DFT results

DFT-PBEsol run on Sc2CuGa3 (11-20) (#156), 10.5-Å-thick slab finished: N(E) within ~0.2 eV of E_F = 0.635 states/eV per atom
r²SCAN+D3(BJ) run on TaSnS4 (#12), isolated sheet, 2L finished: N(E) within ~0.2 eV of E_F = 0.395 states/eV per atom
DFT-PBEsol run on zinc-blende InP (F-43m), Hf substituting for In, 1 in 16 finished: total magnetization of the cell = 0.926 μ_B, largest atomic spin magnetic moment = 0.346 μ_B
DFT-PBEsol run on MnPtCuAl (110) (#216), 10.6-Å-thick slab finished: total magnetic moment per atom = 0.97 μB/atom
DFT-PBEsol run on SrCa3Cu4 (P3m1), Sc substituting for Ca (site 3 of 3), 1 in 12 finished: N(E) within ~0.4 eV of E_F = 0.648 states/eV per atom
DFT-PBEsol run on HfNbAu (#129), neutral Hf on the Au site, 24 atoms per supercell finished: N(E) within ~0.4 eV of E_F = 0.828 states/eV per atom
DFT (r2SCAN) run on MnSe2O5 (001) (#15), 5.1-Å-thick slab finished: surface energy σ = 0.25 J/m²
PET-OMat-S (machine-learned potential) run on Pt3Ag4 (R3), neutral N interstitial, 28-atom cell, Ag-rich finished: ΔE_f = 2.15 eV
DFT-PBEsol run on ZrGeSiN4 (#24), Bi atom occupying a Ge lattice site, 1 of 4 replaced (remark: doubtful) finished: total magnetization of the cell = 0.278 μ_B, largest atomic spin magnetic moment = 0.058 μ_B
DFT-PBEsol run on Au2SnSb (11-20) (#166), 8.1-Å-thick slab finished: N(E) within ~0.2 eV of E_F = 0.521 states/eV per atom
DFT-PBEsol run on Fe2Si (P4/mmm), (101) surface, 10.5 Å film finished: mean NN distance = 2.349 angstrom, geometric slab thickness excluding atomic radii = 9.612 angstrom, smallest interatomic separation = 2.300 angstrom
DFT-PBEsol run on Sr2TaNb4O9 (#123), Se atom occupying an O lattice site (next to 2 Ta), 1 of 18 replaced finished: N(E) within ~0.4 eV of E_F = 0.240 states/eV per atom
DFT-PBEsol run on BaSrBi2Cu2S6 (#38) (remark: doubtful) finished: CBM effective mass = 0.35 m_e
hybrid DFT (HSE06) run on HfSn3S7Se (#160), neutral S monovacancy (site 1 of 3), 24 atoms per supercell finished: calculated largest energy gap near the Fermi level = 0.544 eV, calculated E_LUMO − E_HOMO = 0.544 eV
r²SCAN+D3(BJ)-ATM run on Y6In2CO (#225), N atom occupying an O lattice site, 1 of 4 replaced finished: N(E) within ~0.4 eV of E_F = 0.371 states/eV per atom
DFT (r2SCAN) run on In4Ga2AsSb5 (#156), neutral Sb on the In site (site 1 of 4), 36 atoms per supercell (remark: doubtful) finished: total magnetization of the cell = 0.222 μ_B, largest atomic spin magnetic moment = 0.051 μ_B
DFT-PBEsol run on ZrTiGe (#189) (remark: without LO-TO splitting) finished: ω_max(Γ) = 310 cm-1
HSEsol run on CoPtNi3 (R3m), (11-20) surface, 6.4 Å film finished: total magnetic moment per atom = 1.02 μB/atom
optB88-vdW run on Ir2NiGe4, (001)-oriented slab, thickness ≈ 11 Å, indices referred to the ordered cell, Ru substituted for the outermost Ir finished: calculated band-gap energy = 0.00 eV
MACE-MPA-0 (machine-learned potential) run on ScPtPdIn (F-43m) finished: cell volume per atom = 17.9 Å³ per atom
DFT (r2SCAN) run on HfCo2P2 (#164), neutral interstitial N atom, supercell size: 30 atoms, reference: pure elements (remark: doubtful) finished: ΔE_f = 1.21 eV
DFT-PBEsol run on Mg2Zn3Te5 (100) (#119), 4.4-Å-thick slab finished: ionization potential = 5.55 eV
DFT (r2SCAN) run on Pr2BiO2 (#139) finished: total magnetic moment per atom = 0.80 μB/atom
DFT (r2SCAN) run on MgY2Rh3 (#164) finished: N(E) within ~0.4 eV of E_F = 0.335 states/eV per atom